Simulation summary

Task: estimate the HSE06 result for monoclinic ordered AgAlSe0.5S1.5 in C2, monoclinic.
Answer: VRH shear modulus G 21.63 GPa, VRH Young's modulus 58.27 GPa, mixing energy relative to AgAlS2 and AgAlSe2 in the I-42d structure 3.751 meV per atom, ν_VRH 0.347, polycrystalline longitudinal sound velocity 4.704 km/s and polycrystalline shear wave velocity 2.276 km/s